Calculations on a Si3≡C• dangling bond near the Al2O3/4H-SiC(0001) interface (1.0 Å into the 4H-SiC from interface 2, the C face, (000-1), of 4H-SiC against Al2O3, total charge +1, reaction: among the atoms of C-H + H on an anion, a step that breaks C-H, O-Al and O-H and forms C-H, O-H and Al-O) with HSE06 (remark: one path at one site in one model; not checked against measurements) yield an energy of the initial state relative to the neutral dangling bond alone, H2 in the gas and a hole at the valence edge of 4H-SiC of -2.99 eV and an energy of the final state relative to the neutral dangling bond alone, H2 in the gas and a hole at the valence edge of 4H-SiC of -2.48 eV.

With r2SCAN, we obtain for a C DB with three Si nearest neighbours near the interface of SiO2/4H-SiC, polar faces (0.8 Å into the 4H-SiC from interface 2, the C face, (000-1), of 4H-SiC against SiO2, total charge +1, reaction: among the atoms of C-H + H in a bond of the channel, a step that breaks C-H and Si-H and forms C-H and C-Si) (remark: one path at one site in one model; the reactants have a lower arrangement; the same calculation in HSE06 missed its lab check) an energy of the initial state relative to the neutral dangling bond alone, H2 in the gas and a hole at the valence edge of 4H-SiC of -1.14 eV.